Mg-substituted wurtzite ZnO (66.7% cation-site substitution) (single-domain, fully relaxed Mg32Zn16O48 supercell, one special quasi-random structure) was studied in r2SCAN (remark: not checked against measurements), where its elastic stiffness constant C11 equals 205 GPa, its elastic stiffness constant C12 equals 111 GPa, its elastic stiffness constant C13 equals 100 GPa, its elastic stiffness constant C33 equals 167 GPa and its elastic stiffness constant C44 equals 52 GPa.
Within r²SCAN with half a core hole, an O atom (of a hydroxyl; neighbours Zn at 2.01 Å (which has 4 O), In at 2.17 Å (5 O), In at 2.30 Å (6 O); H at 1.002 Å; 1.0 Å from the defect) at interstitial H (charge +1; as a hydroxyl; nearest metals Zn at 2.2 Å, Ga at 2.5 Å, In at 2.7 Å, In at 2.7 Å and In at 2.7 Å) in amorphous In-Ga-Zn oxide (In:Ga:Zn = 5:1:3) (1 eV broadening, energy scale calibrated to ZnO's measured peak) (remark: such values missed their lab check; a learned potential made the glass; the structure isn't a minimum in HSE06) is found to have an O K-edge absorption onset at a cross section of 0.25 Mb of 532.97 eV, an absorption-weighted mean photon energy ⟨E⟩ at the O K edge from 528 to 548 eV of 540.16 eV, an O K-edge XANES peak energy (peak 1 of 2) of 536.1 eV and an energy of the 2nd of 2 peaks in the O K-edge XANES of 541.6 eV.
Within r²SCAN ΔSCF on HSE06 geometries, a Si atom (bonded to 3 O at 1.62 to 1.66 Å and 1 Si at 2.53 Å; 1.3 Å from the defect's centre; 2.2 Å into the amorphous SiO2 from the interface) at an O vacancy (charge 0; 2.5 Å into the amorphous SiO2 from the interface) in a stack of SiO2/Si(001) stack (structure 2) (remark: atoms' shifts narrowly missed their lab check; one small model of the interface; the frozen core made Si's shifts 12% too large in test molecules) is found to have a Si 2p BE shift vs. the same atom without the defect of -0.61 eV.
Within r²SCAN on r²SCAN+rVV10 geometries, a Ru atom (bonded to 4 O) of intact adsorbed RuO4 on Si(111) surface with each outermost Si atom capped by one H atom (coverage 0.87 × 10¹⁴ cm⁻²) (remark: at best metastable, as a reacted form is lower; a bond of the surface opens; less sure, as electrons probably drifted into a level that the hole pulls down) is found to have a final-state partial charge on Ru from Bader analysis, including the charge of the core hole of 1.46 e and a Bader electrons gained by the adsorbate upon core-hole creation (overestimates the charge transfer) of 0.84.